Computed values

At the a mean-field microkinetic model on RPBE//rev-vdW-DF2 (worse than guessing on published processes) level, the three-step Co(acac)2/SiHCl$_{3}$/H$_{2}$ thermal ALD process for CoSi$_{2}$ on Si-terminated CoSi$_{2}$(111) (doses: 10 Pa for 2 s then 100 Pa for 10 s then 100 Pa for 10 s, with 5 s purges, acac: acetylacetonate) (remark: this model missed its lab check; growth from the precursor alone may be false; the model has no sink for the precursor's carbon, so any that stays limits growth; some by-products' volatility is assumed; saturation is unsure, as dense layers rebuild the surface; no growth of CoSi2; that may be false, as this functional puts deposition too far uphill) shows a net Co GPC at 400 °C of 0.00 atoms/nm² and a net Si GPC at 400 °C of 0.00 atoms/nm².
According to a mean-field microkinetic model on r²SCAN+rVV10//rev-vdW-DF2 (worse than guessing on published processes), thermal ALD of CoSi with dicarbonyl(cyclopentadienyl)cobalt(I), SiCl$_{4}$ and H$_{2}$ dosed in that order onto the (100) face of CoSi terminated by both cobalt and silicon (doses: 10 Pa for 2 s then 100 Pa for 10 s then 100 Pa for 10 s, with 5 s purges) (remark: this model missed its lab check; growth from the precursor alone may be false; the model has no sink for the precursor's carbon, so any that stays limits growth; the slab's lower magnetic state isn't used; no growth of CoSi, with solid C favoured; that may be false, as this functional puts deposition too far uphill) has a net Co GPC at 100 °C of 0.00 atoms/nm² and a net Si GPC at 100 °C of 0.00 atoms/nm².